Computed values

compound	symmetry	functional	nearest-neighbour Sr–S distance [Å]	nearest-neighbour Sr–Se distance [Å]	nearest-neighbour Sr–Te distance [Å]
Sr6TeSe2S3	C2/m	r²SCAN+rVV10	2.99	3.11	3.21